{"compound": "(2×1)-O/W(110) with 1/2 ML of O at 3-fold sites", "system": "tetrakis(dimethylamido)hafnium adsorbed, A = 1.13 nm² per cell", "method": "transition-state theory on r²SCAN+rVV10", "remark": "not checked against measurements; the adsorbed molecule has a nearly broken bond", "activation energy for molecular desorption from the Arrhenius equation at 250 °C [eV]": 2.90, "base-10 logarithm of the Arrhenius A factor for non-dissociative desorption in s⁻¹ at 250 °C": 24.1, "log10 of the first-order rate constant for molecular desorption in s⁻¹ at 150 °C": -10.5, "log10 of the first-order rate constant for molecular desorption in s⁻¹ at 250 °C": -3.9, "log10 of the first-order rate constant for molecular desorption in s⁻¹ at 350 °C": 0.6, "log10 of the first-order rate constant for molecular desorption in s⁻¹ at 450 °C": 3.8}